When SiCHCH2* on Al-terminated θ-CuAl2(001) is calculated with r2SCAN+rVV10//rev-vdW-DF2 (remark: the same calculation in rev-vdW-DF2 missed its lab check), the formation energy (gas-phase references: CH4, SiH4, H2) is 2.06 eV.
When the fluorine-on-oxygen substitutional defect in InGaZnO4 (amorphous, 3 K/ps cooling) (original site bonds O–Ga 1.82 Å, O–Zn 1.91 Å, O–In 2.07 Å, EF = E_CBM, chemical potentials from ½F2 and ½O2) is calculated with DFT-r2SCAN (remark: a learned potential made the glass; not checked against measurements; one site in one model; the ion has left its site, so it's more like an interstitial near a neutral vacancy; includes a lasting rearrangement of the glass), the E_f (q = -1) is 0.90 eV.
We ran rev-vdW-DF2 on Zn(acac) adsorbed on Cu(111) (acac: acetylacetonate) (remark: this method missed its lab check) and found that its reaction energy to form it from solid zinc and gaseous CH4, H2O and H2 is 4.22 eV.
When atomic H adsorbed on Al/Ni-terminated NiAl(110) precovered with 6.4 Al(CH3) per nm² (slab area 0.94 × 10⁻¹⁴ cm² per cell) is calculated with r2SCAN+rVV10//rev-vdW-DF2 (remark: the same calculation in rev-vdW-DF2 missed its lab check on clean surfaces), the reaction energy of formation from gaseous H2 is -0.19 eV and the change in adsorption energy relative to the clean surface (positive = weaker binding) is 0.26 eV.